1. hexagonal gallium nitride, boron–vacancy defect pair (B_Ga–V_Ga), charge -1, C1 symmetry, local vibrational mode: the 6th highest of 6 found about its light atoms, mostly of atoms other than the defect's B, in a phonon gap: r2SCAN (remark: its lab check passed, but had no case like this) harmonic vibrational frequency shift on substituting ¹⁰B for the defect's ¹¹B 1.4 cm^-1, Δω_harm (¹⁴N → ¹⁵N at an N site 1.59 Å from the defect B) -6.1 cm^-1
2. wurtzite ZnO (P63mc), Na on Zn's site next to interstitial Li, charge 0, Cs symmetry, local vibrational mode: the highest of 2: r2SCAN (remark: its lab check passed, but had no case like this; the structure may be metastable in r2SCAN) Δω_harm (⁷Li → ⁶Li at the defect) 35.4 cm^-1
3. zinc-blende GaAs (F-43m), interstitial N, charge +1, Cs symmetry, local vibrational mode: the 3rd highest of 3: r2SCAN (remark: the structure may be metastable in r2SCAN; may lie within the host's longitudinal optical band) harmonic wavenumber shift Δν for ¹⁵N-for-¹⁴N substitution at the defect's nitrogen atom -1.8 cm^-1